compound	symmetry	case	theory	result
AgH7C5O2	P21/c	-	r²SCAN+rVV10	shear modulus 8 GPa; elastic modulus (E) 20 GPa
δ-hafnium mononitride(100) surface	-	slab: large	RPBE	adsorption energy of atomic chlorine at the GGA-RPBE level -2.32 eV
Co2O(PO4)	I41/amd	(001) surface	r2SCAN	work function 5.4 eV
Ni2Ga2Ge	P-3m1	(01-12) surface, no spin	PBEsol	specific surface energy 1.2 J/m2